Calculated properties

Calculations on MgSi (P21/m, No. 11) with r2SCAN meta-GGA (remark: metallic, and in good metals electrons carry most of the heat) yield a bulk over shear modulus of 1.80, a longitudinal sound speed of 7.03 km/s, a transverse sound speed of 3.97 km/s, a mean sound speed of 4.42 km/s, a Debye temperature of 493 K and a minimum lattice thermal conductivity of 1.2 W/(m K).

Calculations on VAl5 (P6322, No. 182) with r2SCAN meta-GGA (remark: metallic, and in good metals electrons carry most of the heat) yield a bulk over shear modulus of 1.42, a longitudinal sound speed of 7.70 km/s, a transverse sound speed of 4.64 km/s, a mean sound speed of 5.13 km/s, a Debye temperature of 618 K and a minimum lattice thermal conductivity of 1.5 W/(m K).

Calculations on Mg2Pd6Te (P-62m, No. 189) with r2SCAN meta-GGA (remark: metallic, and in good metals electrons carry most of the heat) yield a bulk over shear modulus of 3.44, a longitudinal sound speed of 4.34 km/s, a transverse sound speed of 1.99 km/s, a mean sound speed of 2.24 km/s, a Debye temperature of 263 K and a minimum lattice thermal conductivity of 0.72 W/(m K).

With r2SCAN meta-GGA, we obtain for ZnPdTeO6 (P-31c, No. 163) a bulk over shear modulus of 2.34, a longitudinal sound speed of 5.96 km/s, a transverse sound speed of 3.11 km/s, a mean sound speed of 3.48 km/s, a Debye temperature of 463 K and a minimum lattice thermal conductivity of 1.4 W/(m K).

With r2SCAN meta-GGA, we obtain for PuPO4 (P21/c) a bulk over shear modulus of 2.04, a longitudinal sound speed of 5.08 km/s, a transverse sound speed of 2.77 km/s, a mean sound speed of 3.09 km/s, a Debye temperature of 398 K and a minimum lattice thermal conductivity of 1.1 W/(m K).

Calculations on Mg6RhBi2 (P-62m, No. 189) with r2SCAN meta-GGA (remark: metallic, and in good metals electrons carry most of the heat) yield a bulk over shear modulus of 3.48, a longitudinal sound speed of 3.53 km/s, a transverse sound speed of 1.61 km/s, a mean sound speed of 1.81 km/s, a Debye temperature of 190 K and a minimum lattice thermal conductivity of 0.47 W/(m K).

Calculations on Mg2In8Ga (P4/mmm) with r2SCAN meta-GGA (remark: metallic, and in good metals electrons carry most of the heat) yield a bulk over shear modulus of 7.24, a longitudinal sound speed of 2.88 km/s, a transverse sound speed of 0.98 km/s, a mean sound speed of 1.12 km/s, a Debye temperature of 114 K and a minimum lattice thermal conductivity of 0.32 W/(m K).

Calculations on La3Rh2AgIn3 (P-62m) with r2SCAN meta-GGA (remark: metallic, and in good metals electrons carry most of the heat) yield a bulk over shear modulus of 2.86, a longitudinal sound speed of 3.79 km/s, a transverse sound speed of 1.85 km/s, a mean sound speed of 2.08 km/s, a Debye temperature of 215 K and a minimum lattice thermal conductivity of 0.50 W/(m K).